First-principles data

Compound  Space group  Method  Enthalpy of formation [eV per atom]
cesium lead fluoride  P4mm  r2SCAN+rVV10  -2.7
CaBe2Ge2-type GdIr₂Si₂  -  r²SCAN  -1.1
SrPd₂Si₂  P4/nmm  GGA-PBEsol  -0.8
BaS₂O₃  Pnma  HSE  -1.9